Calculated properties

* gas-phase reaction HfCp2Cl2 + SiH(OSiH3)3 → HfHCpCl2 + Si(OSiH3)3(cyclo[CHCHCHCHCH]), second reactant: a molecular model of a hydride; surface modeled: silica: ωB97X-D3(BJ) d(Hf-C) for the reacting bond of reactant 1 2.48 angstrom, Mayer bond order of the reacting Hf-C bond in the first reactant 1.80, Hirshfeld atomic charge on hafnium in reactant 1 0.51 e, second reactant's reacting Si–H bond length 1.47 angstrom, second-reactant Mayer bond order for the Si–H bond that undergoes reaction 0.97, Hirshfeld charge of the reacting Si atom in the second reactant 0.56 e